{"formula": "monoclinic HfO2", "sg": "P21/c", "case": "S on O's site next to S on O's site, charge +1, spin 1/2, on the O site with 3 Hf at a mean 2.08 Å and the O site with 3 Hf at a mean 2.08 Å, about C1 symmetry, nucleus: O with 4 Hf at 2.14 to 2.26 Å, 2.97 Å from the atom with the most spin", "xc": "PBEsol on HSE06 geometries", "remark": "this charge is never the stable one", "isotropic part of the ¹⁷O hyperfine tensor [MHz]": -8.42, "uniaxial hyperfine constant b of the oxygen-17 nucleus (A∥ = a + 2b) [MHz]": -2.53, "spin density integrated over the atom's Voronoi cell [electrons]": 0.020}
{"formula": "alpha-aluminum oxide", "sg": "R-3c", "case": "Zn_Al–v_Al center, charge -1, spin 3/2, about C1 symmetry, nucleus: O with 4 Al at 1.86 to 2.07 Å, 4.86 Å from the atom with the most spin", "xc": "PBEsol on HSE06 geometries", "remark": "the ground state is unsure", "isotropic part of the ¹⁷O hyperfine tensor [MHz]": -8.12, "uniaxial hyperfine constant b of the oxygen-17 nucleus (A∥ = a + 2b) [MHz]": -7.91, "nuclear quadrupole coupling constant of ¹⁷O [MHz]": 3.15, "spin density integrated over the atom's Voronoi cell [electrons]": 0.145}
{"formula": "monoclinic zirconium dioxide", "sg": "P21/c", "case": "C_O–Cl_O center, charge -2, spin 1/2, on the O site with 4 Zr at a mean 2.21 Å and the O site with 3 Zr at a mean 2.09 Å, about C1 symmetry, nucleus: O with 4 Zr at 2.15 to 2.28 Å, 3.75 Å from the atom with the most spin", "xc": "PBEsol on HSE06 geometries", "isotropic part of the ¹⁷O hyperfine tensor [MHz]": 0.08, "uniaxial hyperfine constant b of the oxygen-17 nucleus (A∥ = a + 2b) [MHz]": -2.57, "spin density integrated over the atom's Voronoi cell [electrons]": 0.025}
{"formula": "α-quartz silica", "case": "C_Si–Hf_Si center, charge +1, spin 1/2, about C1 symmetry, nucleus: O with 1 C at 1.30 Å and 1 Si at 1.69 Å, 2.74 Å from the atom with the most spin", "xc": "PBEsol on HSE06 geometries", "isotropic part of the ¹⁷O hyperfine tensor [MHz]": -9.11, "uniaxial hyperfine constant b of the oxygen-17 nucleus (A∥ = a + 2b) [MHz]": -2.69, "nuclear quadrupole coupling constant of ¹⁷O [MHz]": -8.39, "spin density integrated over the atom's Voronoi cell [electrons]": 0.016}
{"formula": "HfZrO4", "sg": "Pc", "case": "Mn on Hf's site, polar orthorhombic phase, Hf and Zr in alternate (001) planes, charge +1, spin 2, about C1 symmetry, nucleus: O with 1 Mn at 1.88 Å, 1 Hf at 2.14 Å and 2 Zr at 2.15 to 2.33 Å, 1.88 Å from the atom with the most spin", "xc": "r2SCAN on HSE06 geometries", "remark": "a state with opposed spins is lower; the ground state is unsure; in a test radical the isotropic part was over 25% off the all-electron value", "isotropic part of the ¹⁷O hyperfine tensor [MHz]": 0.24, "uniaxial hyperfine constant b of the oxygen-17 nucleus (A∥ = a + 2b) [MHz]": 2.19}